Relaxed structures from a DFT study of these cases:
- a 2-atom Fe cluster on bare GaAs(110)
- a single Fe adatom on bare GaAs(110)
- a 3-atom Fe cluster on bare GaAs(110)
- a 4-atom Fe cluster on bare GaAs(110)
- a 5-atom Fe cluster on bare GaAs(110)
- a 6-atom Fe cluster on bare GaAs(110)

They can include metastable forms and reference structures, such as a clean host or a free molecule. Learned potentials proposed many of the starting structures, and made any amorphous part.

A slab (As30Fe5Ga30, net moment 10 μB), relaxed in PBEsol with the first 24 atoms held:
65
Lattice="11.9803 0 0 0 11.2952 0 0 0 27" pbc="T T F"
As 1.997 1.584 2
As 5.99 1.584 2
As 9.984 1.584 2
As 1.997 7.231 2
As 5.99 7.231 2
As 9.984 7.231 2
Ga 0 0.396 2.671
Ga 3.993 0.396 2.671
Ga 7.987 0.396 2.671
Ga 0 6.044 2.671
Ga 3.993 6.044 2.671
Ga 7.987 6.044 2.671
Ga 1.997 2.787 4.159
Ga 5.99 2.787 4.159
Ga 9.984 2.787 4.159
As 0 4.21 4.238
As 3.993 4.21 4.238
As 7.987 4.21 4.238
Ga 1.997 8.434 4.159
Ga 5.99 8.434 4.159
Ga 9.984 8.434 4.159
As 0 9.858 4.238
As 3.993 9.858 4.238
As 7.987 9.858 4.238
As 1.979 1.238 6.114
As 10.008 1.241 6.121
As 5.991 1.338 6.185
Ga 3.994 5.779 6.17
Ga 7.98 5.786 6.171
Ga 11.978 5.762 6.17
As 1.996 7.186 6.273
As 5.986 7.191 6.317
As 9.982 7.188 6.27
Ga 0.002 11.084 6.327
Ga 4.023 11.155 6.335
Ga 7.962 11.157 6.334
As 8.255 4.144 7.932
As 3.736 4.151 7.949
Ga 1.709 2.627 8.024
Ga 10.275 2.631 8.035
Ga 5.993 2.709 8.176
As 0.004 4.446 8.198
Ga 1.953 8.334 8.522
Ga 10.037 8.333 8.517
Ga 5.991 8.432 8.523
As 0.003 9.89 8.486
As 3.976 9.918 8.504
As 8.01 9.913 8.499
Ga 4.185 0.849 9.643
Ga 7.796 0.841 9.628
Ga 11.965 0.874 9.627
Fe 2.124 4.368 9.725
Fe 9.888 4.38 9.729
Fe 4.488 3.195 9.999
Fe 7.515 3.177 9.982
Ga 7.937 5.63 10.209
Ga 4.056 5.636 10.274
As 2.099 2.115 10.475
As 9.865 2.14 10.498
As 1.958 6.862 10.532
As 10.039 6.851 10.517
Ga 0.019 5.19 10.646
As 6.012 7.086 10.69
Fe 6.007 4.467 11.144
As 6.003 2.116 11.499

A slab (As30Fe5Ga30, net moment 16 μB), relaxed in rev-vdW-DF2 with the first 24 atoms held:
65
Lattice="11.9803 0 0 0 11.2952 0 0 0 27" pbc="T T F"
As 1.997 1.584 2
As 5.99 1.584 2
As 9.984 1.584 2
As 1.997 7.231 2
As 5.99 7.231 2
As 9.984 7.231 2
Ga 0 0.396 2.671
Ga 3.993 0.396 2.671
Ga 7.987 0.396 2.671
Ga 0 6.044 2.671
Ga 3.993 6.044 2.671
Ga 7.987 6.044 2.671
Ga 1.997 2.787 4.159
Ga 5.99 2.787 4.159
Ga 9.984 2.787 4.159
As 0 4.21 4.238
As 3.993 4.21 4.238
As 7.987 4.21 4.238
Ga 1.997 8.434 4.159
Ga 5.99 8.434 4.159
Ga 9.984 8.434 4.159
As 0 9.858 4.238
As 3.993 9.858 4.238
As 7.987 9.858 4.238
As 1.991 1.312 6.165
As 9.997 1.402 6.25
Ga 3.98 5.701 6.249
Ga 7.982 5.711 6.247
As 5.992 1.42 6.3
Ga 0.013 5.655 6.258
As 1.98 7.137 6.299
As 5.977 7.136 6.321
As 10.007 7.125 6.296
Ga 4.015 11.219 6.303
Ga 11.957 11.194 6.319
Ga 7.997 11.259 6.293
Ga 1.927 2.728 8.114
Ga 10.067 2.845 8.26
Ga 5.969 2.861 8.332
As 0.061 4.314 8.291
As 3.894 4.271 8.262
As 8.056 4.305 8.29
As 8.024 9.822 8.311
As 3.928 9.831 8.361
As 0.017 9.918 8.448
Ga 1.938 8.296 8.545
Ga 10.05 8.339 8.511
Ga 5.976 8.433 8.489
Ga 7.998 0.368 9.91
Ga 3.914 0.465 9.868
Ga 0.058 0.644 9.957
Fe 2.303 4.463 10.107
Ga 8.007 6.024 10.369
As 9.886 1.769 10.611
As 2.104 1.954 10.584
Fe 7.294 3.583 10.551
Fe 4.666 3.704 10.6
As 1.794 7.052 10.708
As 10.139 7.151 10.668
As 5.966 1.47 10.779
Ga 11.877 5.203 10.758
As 6.062 7.562 10.804
Ga 4.005 6.074 10.946
Fe 9.548 4.149 11.038
Fe 6.117 5.131 11.709

A slab (As30Fe5Ga30, net moment 14 μB), relaxed in PBEsol with the first 24 atoms held:
65
Lattice="11.9803 0 0 0 11.2952 0 0 0 27" pbc="T T F"
As 1.997 1.584 2
As 5.99 1.584 2
As 9.984 1.584 2
As 1.997 7.231 2
As 5.99 7.231 2
As 9.984 7.231 2
Ga 0 0.396 2.671
Ga 3.993 0.396 2.671
Ga 7.987 0.396 2.671
Ga 0 6.044 2.671
Ga 3.993 6.044 2.671
Ga 7.987 6.044 2.671
Ga 1.997 2.787 4.159
Ga 5.99 2.787 4.159
Ga 9.984 2.787 4.159
As 0 4.21 4.238
As 3.993 4.21 4.238
As 7.987 4.21 4.238
Ga 1.997 8.434 4.159
Ga 5.99 8.434 4.159
Ga 9.984 8.434 4.159
As 0 9.858 4.238
As 3.993 9.858 4.238
As 7.987 9.858 4.238
As 1.992 1.218 6.056
Ga 4.025 5.719 6.221
Ga 11.965 5.694 6.216
As 1.995 7.091 6.236
As 5.998 1.438 6.256
As 9.967 1.447 6.254
Ga 7.995 5.639 6.252
As 6.038 7.123 6.264
As 9.958 7.122 6.262
Ga 4.075 11.223 6.26
Ga 11.889 11.221 6.264
Ga 7.988 11.282 6.27
Ga 1.946 2.683 7.884
As 3.931 4.284 8.22
As 11.95 4.329 8.22
Ga 5.912 2.814 8.317
Ga 10.001 2.868 8.285
As 7.948 4.238 8.281
As 0.009 9.788 8.264
As 4.009 9.839 8.257
Ga 2.055 8.355 8.353
Ga 9.954 8.408 8.407
Ga 6.02 8.457 8.369
As 7.997 9.98 8.362
Fe 1.893 4.061 9.749
Ga 11.86 0.331 9.818
Ga 7.977 0.638 9.93
Ga 8.002 6.088 9.875
Ga 4.064 0.06 10.198
As 2.004 1.453 10.288
Ga 11.894 5.712 10.424
As 10.104 1.8 10.546
Fe 4.048 3.503 10.534
Ga 4.177 5.903 10.468
As 1.981 7.272 10.549
As 5.835 1.749 10.605
As 9.996 7.239 10.571
As 6.09 7.381 10.561
Fe 0.331 3.457 11.339
Fe 2.122 5.158 11.707
Fe 2.482 2.921 12.08

A slab (As30Fe5Ga30, net moment 14 μB), relaxed in rev-vdW-DF2 with the first 24 atoms held:
65
Lattice="11.9803 0 0 0 11.2952 0 0 0 27" pbc="T T F"
As 1.997 1.584 2
As 5.99 1.584 2
As 9.984 1.584 2
As 1.997 7.231 2
As 5.99 7.231 2
As 9.984 7.231 2
Ga 0 0.396 2.671
Ga 3.993 0.396 2.671
Ga 7.987 0.396 2.671
Ga 0 6.044 2.671
Ga 3.993 6.044 2.671
Ga 7.987 6.044 2.671
Ga 1.997 2.787 4.159
Ga 5.99 2.787 4.159
Ga 9.984 2.787 4.159
As 0 4.21 4.238
As 3.993 4.21 4.238
As 7.987 4.21 4.238
Ga 1.997 8.434 4.159
Ga 5.99 8.434 4.159
Ga 9.984 8.434 4.159
As 0 9.858 4.238
As 3.993 9.858 4.238
As 7.987 9.858 4.238
As 2.001 1.22 6.075
As 5.977 1.425 6.263
As 9.968 1.453 6.288
Ga 7.986 5.631 6.29
Ga 4.015 5.695 6.271
Ga 11.978 5.7 6.256
As 2.003 7.111 6.282
As 6.026 7.133 6.307
As 9.953 7.128 6.307
Ga 4.065 11.16 6.337
Ga 11.893 11.214 6.3
Ga 7.981 11.274 6.317
Ga 2.026 2.572 8.007
As 7.935 4.221 8.334
As 0.034 4.283 8.276
As 3.96 4.262 8.327
As 0.009 9.794 8.326
Ga 5.922 2.717 8.391
Ga 10.006 2.851 8.363
Ga 2.112 8.413 8.406
Ga 5.941 8.489 8.436
Ga 9.932 8.435 8.471
As 3.996 9.975 8.47
As 7.968 10.008 8.459
Ga 11.917 0.322 9.938
Fe 1.94 4.032 9.86
Ga 7.973 6.054 9.974
Ga 7.947 0.66 10.1
As 2.132 1.335 10.317
Ga 11.892 5.79 10.396
Ga 4.111 5.917 10.495
As 5.755 1.65 10.636
As 10.127 1.782 10.654
As 1.972 7.343 10.677
As 9.962 7.268 10.669
As 6.053 7.373 10.663
Fe 4.033 3.488 10.825
Ga 4.086 10.848 10.977
Fe 0.187 3.458 11.254
Fe 2.027 5.179 11.82
Fe 2.246 2.885 12.159

A slab (As30Fe6Ga30, net moment 18 μB), relaxed in r2SCAN+rVV10 with the first 24 atoms held:
66
Lattice="11.9803 0 0 0 11.2952 0 0 0 27" pbc="T T F"
As 1.997 1.584 2
As 5.99 1.584 2
As 9.984 1.584 2
As 1.997 7.231 2
As 5.99 7.231 2
As 9.984 7.231 2
Ga 0 0.396 2.671
Ga 3.993 0.396 2.671
Ga 7.987 0.396 2.671
Ga 0 6.044 2.671
Ga 3.993 6.044 2.671
Ga 7.987 6.044 2.671
Ga 1.997 2.787 4.159
Ga 5.99 2.787 4.159
Ga 9.984 2.787 4.159
As 0 4.21 4.238
As 3.993 4.21 4.238
As 7.987 4.21 4.238
Ga 1.997 8.434 4.159
Ga 5.99 8.434 4.159
Ga 9.984 8.434 4.159
As 0 9.858 4.238
As 3.993 9.858 4.238
As 7.987 9.858 4.238
Ga 3.996 0.046 6.195
As 1.966 1.412 6.217
As 6.027 1.412 6.215
Ga 8.056 5.644 6.234
Ga 11.925 5.64 6.234
Ga 4 5.718 6.163
As 1.964 7.058 6.198
As 6.033 7.064 6.208
As 9.987 1.405 6.266
As 9.991 7.145 6.266
Ga 8.011 11.24 6.295
Ga 11.959 11.239 6.296
As 3.997 4.239 8.085
As 3.995 9.815 8.137
Ga 1.979 2.885 8.173
Ga 6.023 2.886 8.17
As 8.092 4.163 8.207
As 11.884 4.16 8.208
Ga 1.91 8.47 8.206
Ga 6.079 8.47 8.224
Ga 9.987 8.54 8.349
As 0.01 9.976 8.403
As 7.985 9.976 8.404
Ga 9.988 2.519 8.495
Ga 3.995 0.474 9.675
Ga 3.995 5.912 9.767
Ga 8.104 5.986 9.765
Ga 11.872 5.989 9.76
As 1.942 1.844 10.367
As 6.046 1.838 10.354
As 1.995 7.089 10.362
As 6 7.069 10.376
As 9.989 7.27 10.519
Ga 0.1 0.007 10.682
Ga 7.897 0.015 10.68
As 9.988 1.417 10.7
Fe 3.971 9.364 10.702
Fe 6.418 9.341 11.039
Fe 1.554 9.327 11.107
Fe 4 1.977 11.667
Fe 2.687 11.223 11.778
Fe 5.31 11.21 11.778

A slab (As30Fe6Ga30, net moment 20 μB), relaxed in r2SCAN+rVV10 with the first 24 atoms held:
66
Lattice="11.9803 0 0 0 11.2952 0 0 0 27" pbc="T T F"
As 1.997 1.584 2
As 5.99 1.584 2
As 9.984 1.584 2
As 1.997 7.231 2
As 5.99 7.231 2
As 9.984 7.231 2
Ga 0 0.396 2.671
Ga 3.993 0.396 2.671
Ga 7.987 0.396 2.671
Ga 0 6.044 2.671
Ga 3.993 6.044 2.671
Ga 7.987 6.044 2.671
Ga 1.997 2.787 4.159
Ga 5.99 2.787 4.159
Ga 9.984 2.787 4.159
As 0 4.21 4.238
As 3.993 4.21 4.238
As 7.987 4.21 4.238
Ga 1.997 8.434 4.159
Ga 5.99 8.434 4.159
Ga 9.984 8.434 4.159
As 0 9.858 4.238
As 3.993 9.858 4.238
As 7.987 9.858 4.238
Ga 3.979 0.026 6.196
As 1.977 1.436 6.24
As 6.004 1.405 6.183
Ga 3.955 5.656 6.226
Ga 8.026 5.651 6.222
As 5.996 7.027 6.191
As 1.96 7.068 6.227
As 9.999 7.094 6.243
As 9.995 1.446 6.265
Ga 11.964 5.608 6.277
Ga 8.013 11.283 6.261
Ga 11.973 11.279 6.254
Ga 5.942 2.922 8.079
As 4.001 9.801 8.089
As 8.014 4.227 8.226
Ga 6.016 8.403 8.206
Ga 2.04 2.851 8.264
As 3.983 4.333 8.262
Ga 2.04 8.357 8.328
Ga 9.941 8.488 8.291
As 0.027 9.835 8.258
As 7.953 9.916 8.282
Ga 9.977 2.734 8.394
As 11.974 4.243 8.354
Ga 8.064 6.043 9.823
Ga 11.823 0.329 9.873
Ga 0.064 6.148 9.923
Ga 4.049 11.294 9.963
As 5.981 1.707 10.192
As 2.009 1.41 10.348
As 5.926 7.095 10.345
Ga 7.958 11.241 10.426
As 2.142 7.257 10.53
As 9.976 7.322 10.499
As 9.883 1.532 10.573
Ga 3.909 5.46 10.565
Fe 3.869 2.982 11.088
Fe 4.614 9.234 11.317
Fe 6.945 9.108 11.397
Fe 5.701 11.191 11.847
Fe 3.553 0.887 12.358
Fe 5.375 2.223 12.632

A slab (As30Fe6Ga30, net moment 18 μB), relaxed in r2SCAN+rVV10 with the first 24 atoms held:
66
Lattice="11.9803 0 0 0 11.2952 0 0 0 27" pbc="T T F"
As 1.997 1.584 2
As 5.99 1.584 2
As 9.984 1.584 2
As 1.997 7.231 2
As 5.99 7.231 2
As 9.984 7.231 2
Ga 0 0.396 2.671
Ga 3.993 0.396 2.671
Ga 7.987 0.396 2.671
Ga 0 6.044 2.671
Ga 3.993 6.044 2.671
Ga 7.987 6.044 2.671
Ga 1.997 2.787 4.159
Ga 5.99 2.787 4.159
Ga 9.984 2.787 4.159
As 0 4.21 4.238
As 3.993 4.21 4.238
As 7.987 4.21 4.238
Ga 1.997 8.434 4.159
Ga 5.99 8.434 4.159
Ga 9.984 8.434 4.159
As 0 9.858 4.238
As 3.993 9.858 4.238
As 7.987 9.858 4.238
Ga 3.976 0.139 6.126
As 1.94 6.919 6.109
Ga 7.989 0.025 6.231
Ga 4.037 5.65 6.215
Ga 11.883 5.576 6.23
As 6.058 7.033 6.222
As 9.99 7.112 6.246
As 9.991 1.445 6.278
As 1.966 1.502 6.306
As 6.006 1.473 6.3
Ga 8.064 5.595 6.267
Ga 0.002 11.287 6.27
As 3.828 9.549 7.712
Ga 1.719 8.28 8.056
Ga 6.059 8.538 8.14
As 11.928 4.189 8.239
As 4.062 4.279 8.218
As 8.033 4.181 8.273
Ga 9.989 8.493 8.315
As 8.051 9.994 8.283
As 11.971 9.972 8.336
Ga 2.035 2.894 8.428
Ga 10 2.616 8.504
Ga 6.011 2.771 8.455
Ga 3.774 11.189 9.393
Ga 11.855 6.035 9.78
Ga 4.1 6.051 9.843
Ga 7.98 5.987 9.897
Fe 4.536 8.941 10.248
Fe 1.925 9.59 10.296
As 2.001 7.153 10.395
Fe 4.145 1.841 10.531
As 9.933 7.303 10.512
Fe 6.867 9.15 10.463
Ga 8.098 0.03 10.589
Ga 0.303 0.225 10.586
As 10.127 1.431 10.67
As 6.475 2.021 10.759
As 1.846 2.388 10.82
As 6.008 6.907 11.078
Fe 5.545 10.974 11.107
Fe 2.751 0.182 11.525

A slab (As30Fe6Ga30, net moment 18 μB), relaxed in r2SCAN+rVV10 with the first 24 atoms held:
66
Lattice="11.9803 0 0 0 11.2952 0 0 0 27" pbc="T T F"
As 1.997 1.584 2
As 5.99 1.584 2
As 9.984 1.584 2
As 1.997 7.231 2
As 5.99 7.231 2
As 9.984 7.231 2
Ga 0 0.396 2.671
Ga 3.993 0.396 2.671
Ga 7.987 0.396 2.671
Ga 0 6.044 2.671
Ga 3.993 6.044 2.671
Ga 7.987 6.044 2.671
Ga 1.997 2.787 4.159
Ga 5.99 2.787 4.159
Ga 9.984 2.787 4.159
As 0 4.21 4.238
As 3.993 4.21 4.238
As 7.987 4.21 4.238
Ga 1.997 8.434 4.159
Ga 5.99 8.434 4.159
Ga 9.984 8.434 4.159
As 0 9.858 4.238
As 3.993 9.858 4.238
As 7.987 9.858 4.238
As 1.996 1.236 6.044
As 6.004 1.424 6.226
As 9.98 1.416 6.219
Ga 0.003 5.711 6.201
Ga 4.001 5.694 6.223
Ga 7.985 5.656 6.246
Ga 4.07 11.232 6.246
As 2.001 7.108 6.253
As 6.006 7.123 6.267
As 9.966 7.122 6.269
Ga 11.912 11.196 6.301
Ga 7.994 11.272 6.269
Ga 2.035 2.611 7.93
Ga 5.926 2.825 8.247
As 3.919 4.244 8.202
As 7.962 4.211 8.24
As 11.938 4.26 8.195
Ga 9.974 2.781 8.269
Ga 1.913 8.482 8.312
As 3.97 9.858 8.255
Ga 6.001 8.46 8.382
Ga 10.063 8.498 8.362
As 0.018 10.012 8.423
As 8.002 9.952 8.353
Ga 8.002 6.042 9.83
Ga 7.981 0.582 9.922
Fe 0.719 1.621 9.933
Fe 1.675 3.85 9.9
Ga 3.913 0.235 10.006
Ga 4.026 5.827 10.236
Ga 0.05 5.954 10.271
As 10.158 1.623 10.46
As 5.81 1.703 10.457
As 6.012 7.22 10.5
As 9.982 7.242 10.506
As 2.062 7.364 10.521
Fe 3.795 3.475 11.036
Fe 11.595 3.565 11.039
Ga 11.603 10.421 11.067
As 2.088 0.372 11.529
Fe 2.045 5.102 11.774
Fe 1.677 2.671 11.947

A slab (As30Fe6Ga30, net moment 18 μB), relaxed in r2SCAN+rVV10 with the first 24 atoms held:
66
Lattice="11.9803 0 0 0 11.2952 0 0 0 27" pbc="T T F"
As 1.997 1.584 2
As 5.99 1.584 2
As 9.984 1.584 2
As 1.997 7.231 2
As 5.99 7.231 2
As 9.984 7.231 2
Ga 0 0.396 2.671
Ga 3.993 0.396 2.671
Ga 7.987 0.396 2.671
Ga 0 6.044 2.671
Ga 3.993 6.044 2.671
Ga 7.987 6.044 2.671
Ga 1.997 2.787 4.159
Ga 5.99 2.787 4.159
Ga 9.984 2.787 4.159
As 0 4.21 4.238
As 3.993 4.21 4.238
As 7.987 4.21 4.238
Ga 1.997 8.434 4.159
Ga 5.99 8.434 4.159
Ga 9.984 8.434 4.159
As 0 9.858 4.238
As 3.993 9.858 4.238
As 7.987 9.858 4.238
As 9.985 1.346 6.162
As 1.99 1.408 6.231
As 5.988 1.409 6.221
Ga 0.023 5.73 6.158
Ga 7.968 5.709 6.194
As 9.977 7.087 6.222
Ga 3.988 11.276 6.237
Ga 3.99 5.638 6.256
As 2.023 7.122 6.26
As 5.97 7.114 6.262
Ga 0.013 11.233 6.272
Ga 7.97 11.242 6.261
As 8.054 4.175 8.116
As 0.006 4.349 8.143
Ga 2.006 2.763 8.285
Ga 6.008 2.783 8.27
As 3.997 4.217 8.271
Ga 9.954 8.428 8.274
As 3.971 9.884 8.259
As 7.996 9.902 8.309
As 11.948 9.856 8.304
Ga 9.994 2.342 8.351
Ga 1.958 8.42 8.395
Ga 5.997 8.472 8.357
Ga 4.02 0.555 9.675
Ga 3.983 6.07 9.848
Fe 10.121 4.341 9.85
Ga 8.313 0.367 10.018
Fe 0.067 2.833 10.013
Ga 7.824 5.83 10.008
Ga 11.646 0.229 10.078
As 10.049 7.096 10.36
As 6.096 1.59 10.46
Fe 8.059 3.246 10.531
Ga 0.285 5.599 10.455
As 5.963 7.26 10.489
As 1.929 1.474 10.555
As 2.037 7.269 10.56
Fe 10.028 1.836 10.77
Fe 9.428 5.337 11.855
Fe 11.354 3.827 11.991
As 9.136 3.111 12.687

A slab (As30Fe6Ga30, net moment 18 μB), relaxed in r2SCAN+rVV10 with the first 24 atoms held:
66
Lattice="11.9803 0 0 0 11.2952 0 0 0 27" pbc="T T F"
As 1.997 1.584 2
As 5.99 1.584 2
As 9.984 1.584 2
As 1.997 7.231 2
As 5.99 7.231 2
As 9.984 7.231 2
Ga 0 0.396 2.671
Ga 3.993 0.396 2.671
Ga 7.987 0.396 2.671
Ga 0 6.044 2.671
Ga 3.993 6.044 2.671
Ga 7.987 6.044 2.671
Ga 1.997 2.787 4.159
Ga 5.99 2.787 4.159
Ga 9.984 2.787 4.159
As 0 4.21 4.238
As 3.993 4.21 4.238
As 7.987 4.21 4.238
Ga 1.997 8.434 4.159
Ga 5.99 8.434 4.159
Ga 9.984 8.434 4.159
As 0 9.858 4.238
As 3.993 9.858 4.238
As 7.987 9.858 4.238
As 10.004 1.323 6.142
As 1.993 1.403 6.209
As 5.998 1.404 6.223
Ga 3.989 5.647 6.239
Ga 0.009 5.702 6.195
Ga 7.961 5.715 6.2
As 2.017 7.113 6.245
Ga 3.994 11.288 6.243
As 5.956 7.125 6.256
As 9.98 7.094 6.254
Ga 0.038 11.199 6.303
Ga 7.978 11.235 6.265
Ga 9.982 2.725 8.079
As 7.98 4.217 8.14
Ga 5.968 2.809 8.238
As 0.01 4.228 8.152
As 3.952 4.212 8.238
Ga 1.959 2.72 8.28
Ga 1.962 8.512 8.3
As 8.044 9.791 8.272
As 3.988 9.968 8.31
Ga 10.138 8.387 8.363
Ga 5.971 8.475 8.351
As 0.012 9.958 8.389
Ga 7.908 0.373 9.774
Ga 4.002 6.065 9.795
Ga 3.895 0.548 9.898
Ga 0.257 5.832 10.046
Fe 10.127 4.268 10.13
Ga 7.835 5.777 10.085
As 10.054 1.451 10.253
As 1.801 1.564 10.438
As 6.001 1.649 10.475
As 9.974 7.021 10.496
As 2.073 7.325 10.455
As 5.964 7.252 10.48
Fe 8.062 3.238 10.76
Ga 0.036 10.885 10.857
Fe 0.268 3.468 11.079
Fe 10.044 2.999 12.126
Fe 10.991 5.264 12.114
Fe 8.607 4.906 12.29

A slab (As30Fe6Ga30), relaxed in PBEsol with the first 24 atoms held:
66
Lattice="11.9803 0 0 0 11.2952 0 0 0 27" pbc="T T F"
As 1.997 1.584 2
As 5.99 1.584 2
As 9.984 1.584 2
As 1.997 7.231 2
As 5.99 7.231 2
As 9.984 7.231 2
Ga 0 0.396 2.671
Ga 3.993 0.396 2.671
Ga 7.987 0.396 2.671
Ga 0 6.044 2.671
Ga 3.993 6.044 2.671
Ga 7.987 6.044 2.671
Ga 1.997 2.787 4.159
Ga 5.99 2.787 4.159
Ga 9.984 2.787 4.159
As 0 4.21 4.238
As 3.993 4.21 4.238
As 7.987 4.21 4.238
Ga 1.997 8.434 4.159
Ga 5.99 8.434 4.159
Ga 9.984 8.434 4.159
As 0 9.858 4.238
As 3.993 9.858 4.238
As 7.987 9.858 4.238
Ga 3.963 5.724 6.122
Ga 3.997 0.075 6.211
Ga 8.009 0.071 6.201
As 1.926 7.04 6.189
As 6.021 7.042 6.204
As 9.999 7.049 6.22
As 1.972 1.463 6.269
As 6.005 1.473 6.265
As 10.012 1.483 6.279
Ga 8.02 5.601 6.268
Ga 11.95 5.564 6.28
Ga 0.002 11.278 6.264
Ga 6.043 8.541 8.102
As 3.907 9.832 8.129
As 3.954 4.469 8.175
Ga 10.001 8.438 8.245
As 0.068 9.811 8.247
As 8.081 9.939 8.176
Ga 1.988 2.87 8.317
Ga 5.938 2.89 8.294
As 7.966 4.267 8.337
Ga 2.035 8.277 8.287
Ga 9.938 2.744 8.443
As 11.936 4.253 8.381
Ga 11.956 0.363 9.828
Fe 4.016 2.758 9.841
Ga 7.957 6.128 9.945
Ga 0.051 6.209 9.911
Fe 4.806 8.7 10.257
Fe 7.145 8.846 10.307
Ga 3.571 10.827 10.394
Ga 3.946 5.447 10.478
As 2.198 7.252 10.548
As 9.946 7.409 10.504
Ga 8.202 11.111 10.467
As 1.979 1.543 10.648
As 9.979 1.51 10.583
As 6.269 1.661 10.629
Fe 5.886 10.507 11.217
As 6.049 6.899 11.271
Fe 5.134 3.567 11.606
Fe 4.165 1.439 11.662

A slab (As30Fe6Ga30, net moment 20 μB), relaxed in rev-vdW-DF2 with the first 24 atoms held:
66
Lattice="11.9803 0 0 0 11.2952 0 0 0 27" pbc="T T F"
As 1.997 1.584 2
As 5.99 1.584 2
As 9.984 1.584 2
As 1.997 7.231 2
As 5.99 7.231 2
As 9.984 7.231 2
Ga 0 0.396 2.671
Ga 3.993 0.396 2.671
Ga 7.987 0.396 2.671
Ga 0 6.044 2.671
Ga 3.993 6.044 2.671
Ga 7.987 6.044 2.671
Ga 1.997 2.787 4.159
Ga 5.99 2.787 4.159
Ga 9.984 2.787 4.159
As 0 4.21 4.238
As 3.993 4.21 4.238
As 7.987 4.21 4.238
Ga 1.997 8.434 4.159
Ga 5.99 8.434 4.159
Ga 9.984 8.434 4.159
As 0 9.858 4.238
As 3.993 9.858 4.238
As 7.987 9.858 4.238
Ga 3.969 0.022 6.229
As 6.005 1.409 6.223
As 5.995 7.042 6.24
As 1.969 1.451 6.287
As 9.996 1.461 6.313
Ga 3.96 5.639 6.273
Ga 8.032 5.649 6.261
Ga 11.97 5.595 6.325
As 1.969 7.082 6.279
As 10.009 7.103 6.282
Ga 8.021 11.272 6.301
Ga 11.971 11.265 6.297
Ga 5.92 2.927 8.15
As 4.005 9.822 8.177
As 8.006 4.245 8.301
Ga 6.019 8.39 8.317
As 0.041 9.821 8.328
Ga 2.033 2.851 8.359
As 11.955 4.257 8.445
As 3.969 4.361 8.379
Ga 2.052 8.322 8.449
Ga 9.943 8.462 8.38
As 7.961 9.919 8.358
Ga 9.968 2.714 8.498
Ga 4.115 0.071 10.041
Ga 11.848 0.305 9.993
Ga 8.037 6.052 9.967
Ga 0.041 6.157 10.081
As 6.192 1.812 10.365
As 2.014 1.465 10.526
As 5.862 7.092 10.503
Ga 8.023 11.17 10.559
As 9.905 1.538 10.73
As 2.139 7.277 10.71
As 9.945 7.37 10.663
Ga 3.827 5.352 10.799
Fe 4.046 2.841 11.095
Fe 4.673 9.26 11.443
Fe 6.933 9.066 11.574
Fe 5.768 11.212 11.871
Fe 3.605 0.799 12.416
Fe 5.404 2.202 12.784

A slab (As30Fe6Ga30, net moment 18 μB), relaxed in PBEsol with the first 24 atoms held:
66
Lattice="11.9803 0 0 0 11.2952 0 0 0 27" pbc="T T F"
As 1.997 1.584 2
As 5.99 1.584 2
As 9.984 1.584 2
As 1.997 7.231 2
As 5.99 7.231 2
As 9.984 7.231 2
Ga 0 0.396 2.671
Ga 3.993 0.396 2.671
Ga 7.987 0.396 2.671
Ga 0 6.044 2.671
Ga 3.993 6.044 2.671
Ga 7.987 6.044 2.671
Ga 1.997 2.787 4.159
Ga 5.99 2.787 4.159
Ga 9.984 2.787 4.159
As 0 4.21 4.238
As 3.993 4.21 4.238
As 7.987 4.21 4.238
Ga 1.997 8.434 4.159
Ga 5.99 8.434 4.159
Ga 9.984 8.434 4.159
As 0 9.858 4.238
As 3.993 9.858 4.238
As 7.987 9.858 4.238
As 9.998 1.298 6.12
As 1.992 1.405 6.217
As 5.994 1.411 6.236
Ga 3.991 5.646 6.245
Ga 0.011 5.719 6.191
Ga 7.954 5.733 6.19
As 2.025 7.122 6.25
As 5.949 7.141 6.27
As 9.977 7.107 6.26
Ga 0.044 11.193 6.304
Ga 7.961 11.224 6.278
Ga 3.994 11.284 6.252
Ga 9.972 2.707 8.044
As 0.01 4.229 8.143
As 7.979 4.219 8.127
As 3.943 4.21 8.249
Ga 1.953 2.708 8.305
Ga 5.966 2.801 8.274
Ga 1.969 8.514 8.312
As 8.044 9.796 8.3
As 3.984 9.985 8.337
Ga 10.142 8.372 8.391
Ga 5.964 8.477 8.383
As 0.015 9.96 8.404
Ga 7.898 0.417 9.778
Ga 3.991 6.074 9.797
Ga 3.888 0.619 9.899
Fe 10.099 4.287 9.977
Ga 0.269 5.838 10.023
Ga 7.789 5.736 10.089
As 10.123 1.419 10.212
As 1.773 1.623 10.504
As 6.015 1.709 10.545
As 9.951 6.96 10.512
As 5.955 7.249 10.517
As 2.067 7.345 10.483
Fe 8.139 3.195 10.645
Ga 0.066 10.896 10.847
Fe 0.123 3.465 10.947
Fe 10.068 2.921 12.04
Fe 10.983 5.229 12.031
Fe 8.684 4.804 12.183
